Simulation summary

crystal & case & theory & remark & ΔE_B(Cd 3d) relative to the perfect crystal [eV] \\
\hline
CdTe & pair made of a cadmium vacancy and the hydrogen interstitial, charge +1, atom: Cd with 3 Te at 2.75 to 2.77 Å, 5.1 Å from the defect & PBEsol ΔSCF on r²SCAN geometries & such values missed their lab check, which had only other elements & 0.61 \\